Simulation summary

With RPBE, we obtain for a single Ir adatom on Cu(100) under 1.5% of biaxial tension (remark: not checked against measurements) a surface migration energy by the hopping mechanism, easiest direction of 1.133 eV and an adatom–substrate atom exchange barrier of 0.443 eV.
Calculations on a single Cu adatom on one layer of pseudomorphic Al on Ru(0001) with r2SCAN+rVV10 (remark: not checked against measurements; the added element's arrangement is assumed) yield a surface migration energy by the hopping mechanism, easiest direction of 0.081 eV.
Calculations on isolated Mo(ads) on biaxially strained W(110) (ε = −3%, compressive) with DFT-PBEsol (remark: not checked against measurements) yield a surface migration energy by the hopping mechanism, easiest direction of 0.786 eV.